First-principles data

Task: estimate the HSE06 result for ordered Mg0.4Cd0.6S0.2Te0.8(11-20) (R3m, no. 160) (film thickness 4.5 Å).
Answer: surface energy 0.2 J m⁻²